## Bi₂CaS₂O₂ in Cm, no. 8
r2SCAN results
volume: 24.1 Å³/atom

## YBaSe₂F in P4/mmm, no. 123, (001) biaxial strain, ε = -3%
r2SCAN+D3(BJ) results
volume: 25.4 Å³/atom